Simulation summary

[hybrid DFT (HSE06)] Sr2HgO3 (R-3m): calculated band gap = 3.68 eV
[hybrid DFT (HSE06)] Sr7SnN6 (Pbcn): calculated band gap = 1.95 eV